First-principles data

Calculations on an In atom (bonded to 7 O; to 6 O without the defect; 3.49 Å from the defect) at interstitial H (charge -1; as a hydroxyl; nearest metals In at 2.6 Å, In at 2.6 Å, In at 2.6 Å, Ga at 2.8 Å and In at 2.9 Å) in amorphous In-Ga-O with In:Ga = 2:1 with r²SCAN (remark: such values missed their lab check, which had only other elements; a learned potential made the glass; it may ionize in a larger cell; metals trap two of the electrons, and in HSE06 such forms are almost never as stable as charge +1) yield a quadrupole coupling C_Q of ¹¹⁵In of -247 MHz and a field-gradient asymmetry η of 0.72. Calculations on an In atom (bonded to 5 O; to 6 O without the defect; 2.85 Å from the defect) at interstitial H (charge +1; as a hydroxyl; nearest metals Ga at 2.5 Å, In at 2.7 Å, In at 2.9 Å, Zn at 3.1 Å and Ga at 3.1 Å) in amorphous indium gallium zinc oxide with an atomic ratio of In:Ga:Zn = 2:3:1 with LAK on r2SCAN geometries (remark: such values missed their lab check, which had only other elements; a learned potential made the glass) yield a quadrupole coupling C_Q of ¹¹⁵In of 278 MHz. Calculations on an In atom (neighbours O at 2.07, 2.12, 2.14, 2.19 and 2.26 Å; nearest metal Ga at 2.95 Å; 2.86 Å from the defect) at interstitial H (charge +1; as a hydroxyl; nearest metals Ga at 2.5 Å, In at 2.9 Å, In at 2.9 Å, Ga at 3.0 Å and Ga at 3.2 Å) in amorphous In-Ga-O with In:Ga = 1:2 with r²SCAN (remark: such values missed their lab check, which had only other elements; a learned potential made the glass; the structure isn't a minimum in HSE06) yield a quadrupole coupling C_Q of ¹¹⁵In of 202 MHz and a field-gradient asymmetry η of 0.84. Calculations on an In atom (bonded to 5 O; to 6 O without the defect; 2.29 Å from the defect) at an O vacancy (charge +2; the missing O was bonded to 3 In; nearest metals In at 2.2 Å, In at 2.3 Å, In at 2.4 Å, Ga at 3.6 Å and Ga at 3.8 Å) in amorphous In-Ga-O with In:Ga = 3:1 with LAK on r2SCAN geometries (remark: such values missed their lab check, which had only other elements; a learned potential made the glass; includes a lasting rearrangement of the glass) yield a quadrupole coupling C_Q of ¹¹⁵In of 166 MHz. With LAK on r2SCAN geometries, we obtain for an In atom (neighbours O at 2.10, 2.12, 2.17 and 2.32 Å; H at 1.77 Å; nearest metal In at 2.98 Å; 1.77 Å from the defect) at an O vacancy with one H 2.8 Å away (charge -1; as H on metal; the missing O was bonded to 3 In; the metals nearest to the vacant site are In at 1.4 Å, Zn at 2.0 Å, Zn at 2.4 Å, In at 2.5 Å and Zn at 3.2 Å) in amorphous In-Zn-O with In:Zn = 2:1 (remark: such values missed their lab check, which had only other elements; a learned potential made the glass; the structure isn't a minimum in HSE06; it may ionize in a larger cell; metals trap two of the electrons, and in HSE06 such forms are almost never as stable as charge +1) a quadrupole coupling C_Q of ¹¹⁵In of -344 MHz and a field-gradient asymmetry η of 0.04. With r2SCAN with semicore states, we obtain for an In atom (bonded to 6 O at 2.12 to 2.29 Å) in In2O3 (amorphous) (sample 6, generated by quenching, no defect introduced) (remark: such values missed their lab check, which had only other elements; a learned potential made the glass; the sign means little, as η is near 1) a quadrupole coupling C_Q of ¹¹⁵In of 164 MHz. With HSE06 on r2SCAN geometries, we obtain for an In atom (neighbours O at 2.04, 2.09, 2.09, 2.21 and 2.26 Å; nearest metal Zn at 2.94 Å; 2.78 Å from the defect) at interstitial H (charge +1; as a hydroxyl; nearest metals Zn at 2.3 Å, Zn at 2.4 Å, Zn at 2.5 Å, In at 2.6 Å and Zn at 2.7 Å) in amorphous In-Zn-O with In:Zn = 1:2 (remark: such values missed their lab check, which had only other elements; a learned potential made the glass; includes a lasting rearrangement of the glass; the sign means little, as η is near 1) a quadrupole coupling C_Q of ¹¹⁵In of 246 MHz and a field-gradient asymmetry η of 0.98. Calculations on an In atom (neighbours O at 2.10, 2.16, 2.19 and 2.20 Å; H at 1.80 Å; nearest metal Zn at 3.10 Å; 1.8 Å from the defect) at an O vacancy with one H 3.7 Å away (charge +1; as H on metal; the missing O was bonded to 3 In and 2 Zn; the metals nearest to the vacant site are Zn at 2.2 Å, In at 2.2 Å, In at 2.3 Å, In at 2.5 Å and Zn at 2.5 Å) in amorphous indium gallium zinc oxide with an atomic ratio of In:Ga:Zn = 2:1:3 with HSE06 on r2SCAN geometries (remark: such values missed their lab check, which had only other elements; a learned potential made the glass; the sign means little, as η is near 1) yield a quadrupole coupling C_Q of ¹¹⁵In of -238 MHz and a field-gradient asymmetry η of 0.97. With r2SCAN with semicore states, we obtain for an In atom (bonded to 5 O at 2.06 to 2.43 Å) in amorphous In-Ga-Zn oxide (In:Ga:Zn = 5:1:6) (defect-free, quenched sample 7) (remark: such values missed their lab check, which had only other elements; a learned potential made the glass) a quadrupole coupling C_Q of ¹¹⁵In of 80 MHz. Calculations on an In atom (bonded to 6 O; 3.45 Å from the defect) at an O vacancy holding one H (charge -1; as H on metal; the missing O was bonded to 2 In and 2 Ga; nearest metals Ga at 1.7 Å, Ga at 1.9 Å, In at 2.9 Å, In at 3.4 Å and In at 3.4 Å) in amorphous indium gallium zinc oxide with an atomic ratio of In:Ga:Zn = 3:2:1 with HSE06 on r2SCAN geometries (remark: such values missed their lab check, which had only other elements; a learned potential made the glass; it may ionize in a larger cell; metals trap two of the electrons, and in HSE06 such forms are almost never as stable as charge +1; includes a lasting rearrangement of the glass) yield a quadrupole coupling C_Q of ¹¹⁵In of 109 MHz. Calculations on an In atom (bonded to 6 O at 2.09 to 2.26 Å) in amorphous indium gallium zinc oxide with an atomic ratio of In:Ga:Zn = 4:1:1 (sample 7, generated by quenching, no defect introduced) with r2SCAN with semicore states (remark: such values missed their lab check, which had only other elements; a learned potential made the glass) yield a quadrupole coupling C_Q of ¹¹⁵In of 140 MHz. With LAK on r2SCAN geometries, we obtain for an In atom (bonded to 6 O; 2.61 Å from the defect) at interstitial H (charge -1; as a hydroxyl; nearest metals Zn at 2.6 Å, In at 2.6 Å, In at 2.9 Å, In at 2.9 Å and In at 3.0 Å) in amorphous indium gallium zinc oxide with an atomic ratio of In:Ga:Zn = 2:1:2 (remark: such values missed their lab check, which had only other elements; a learned potential made the glass; it may ionize in a larger cell; metals trap two of the electrons, and in HSE06 such forms are almost never as stable as charge +1) a quadrupole coupling C_Q of ¹¹⁵In of -90 MHz. Calculations on an In atom (neighbours O at 2.02, 2.02, 2.07 and 2.16 Å; nearest metal Ga at 2.99 Å; 2.36 Å from the defect) at an O vacancy (charge +2; the missing O was bonded to 2 In, 1 Ga and 1 Zn; nearest metals Zn at 2.3 Å, Ga at 2.3 Å, In at 2.4 Å, In at 2.4 Å and Zn at 3.7 Å) in amorphous InGaZnO4 (cooled at 3 K/ps) with HSE06 on r2SCAN geometries (remark: such values missed their lab check, which had only other elements; a learned potential made the glass) yield a quadrupole coupling C_Q of ¹¹⁵In of 464 MHz and a field-gradient asymmetry η of 0.26. Calculations on an In atom (bonded to 5 O and 1 H; to 5 O without the defect; 2.14 Å from the defect) at interstitial H (charge -1; as H on metal; nearest metals Ga at 1.8 Å, In at 2.1 Å, In at 2.3 Å, In at 3.0 Å and Ga at 3.3 Å) in amorphous In-Ga-O with In:Ga = 1:1 with r²SCAN (remark: such values missed their lab check, which had only other elements; a learned potential made the glass; usually not the lowest form at this charge) yield a quadrupole coupling C_Q of ¹¹⁵In of -162 MHz and a field-gradient asymmetry η of 0.71. Calculations on an In atom (bonded to 6 O; 2.99 Å from the defect) at interstitial H (charge +1; as a hydroxyl; nearest metals In at 2.8 Å, In at 2.9 Å, In at 2.9 Å, In at 3.0 Å and In at 3.0 Å) in amorphous indium gallium zinc oxide with an atomic ratio of In:Ga:Zn = 10:1:1 with r²SCAN (remark: such values missed their lab check, which had only other elements; a learned potential made the glass; includes a lasting rearrangement of the glass) yield a quadrupole coupling C_Q of ¹¹⁵In of -142 MHz and a field-gradient asymmetry η of 0.31. With r2SCAN with semicore states, we obtain for an In atom (bonded to 5 O at 2.09 to 2.24 Å) in amorphous In-Zn-O with In:Zn = 1:1 (sample 7, generated by quenching, no defect introduced) (remark: such values missed their lab check, which had only other elements; a learned potential made the glass) a quadrupole coupling C_Q of ¹¹⁵In of 253 MHz. Calculations on an In atom (bonded to 5 O; 3.22 Å from the defect) at interstitial H (charge -1; as a hydroxyl; nearest metals Zn at 2.6 Å, In at 2.6 Å, In at 2.7 Å, In at 2.8 Å and In at 2.8 Å) in amorphous In-Zn-O with In:Zn = 5:1 with HSE06 on r2SCAN geometries (remark: such values missed their lab check, which had only other elements; a learned potential made the glass; it may ionize in a larger cell; metals trap two of the electrons, and in HSE06 such forms are almost never as stable as charge +1; includes a lasting rearrangement of the glass; the sign means little, as η is near 1) yield a quadrupole coupling C_Q of ¹¹⁵In of 131 MHz. Calculations on an In atom (bonded to 6 O; 3.67 Å from the defect) at an O vacancy (charge 0; the missing O was bonded to 2 In and 2 Zn; nearest metals Zn at 1.5 Å, In at 1.9 Å, In at 2.0 Å, Zn at 2.9 Å and Zn at 3.5 Å) in amorphous In-Ga-Zn oxide (In:Ga:Zn = 5:1:3) with HSE06 on r2SCAN geometries (remark: such values missed their lab check, which had only other elements; a learned potential made the glass; the structure isn't a minimum in HSE06) yield a quadrupole coupling C_Q of ¹¹⁵In of -251 MHz. Calculations on an In atom (bonded to 6 O at 2.14 to 2.24 Å) in amorphous indium gallium zinc oxide with an atomic ratio of In:Ga:Zn = 1:4:1 (sample 8, generated by quenching, no defect introduced) with r2SCAN with semicore states (remark: such values missed their lab check, which had only other elements; a learned potential made the glass) yield a quadrupole coupling C_Q of ¹¹⁵In of -138 MHz. With HSE06 on r2SCAN geometries, we obtain for an In atom (with a share of the trapped electrons; neighbours O at 2.17, 2.26, 2.30 and 2.36 Å; nearest metal Zn at 2.75 Å; 2.96 Å from the defect) at interstitial H (charge -1; as a hydroxyl; nearest metals In at 2.5 Å, In at 2.6 Å, Zn at 2.6 Å, Zn at 2.7 Å and Zn at 2.7 Å) in amorphous indium gallium zinc oxide with an atomic ratio of In:Ga:Zn = 3:1:2 (remark: such values missed their lab check, which had only other elements; a learned potential made the glass; metals trap two of the electrons, and in HSE06 such forms are almost never as stable as charge +1; includes a lasting rearrangement of the glass) a quadrupole coupling C_Q of ¹¹⁵In of -256 MHz and a field-gradient asymmetry η of 0.81. With HSE06 on r2SCAN geometries, we obtain for an In atom (bonded to 5 O; 3.16 Å from the defect) at an O vacancy (charge +2; the missing O was bonded to 3 In; nearest metals In at 2.4 Å, In at 2.5 Å, In at 3.0 Å, Zn at 3.1 Å and In at 3.2 Å) in amorphous indium gallium zinc oxide with an atomic ratio of In:Ga:Zn = 3:1:1 (remark: such values missed their lab check, which had only other elements; a learned potential made the glass) a quadrupole coupling C_Q of ¹¹⁵In of -172 MHz. Calculations on an In atom (bonded to 6 O; 3.98 Å from the defect) at an O vacancy (charge 0; the missing O was bonded to 2 In and 2 Zn; nearest metals In at 1.5 Å, In at 2.0 Å, Zn at 2.5 Å, Zn at 2.9 Å and Zn at 3.0 Å) in amorphous In-Zn-O with In:Zn = 1:3 with LAK on r2SCAN geometries (remark: such values missed their lab check, which had only other elements; a learned potential made the glass; includes a lasting rearrangement of the glass) yield a quadrupole coupling C_Q of ¹¹⁵In of -66 MHz.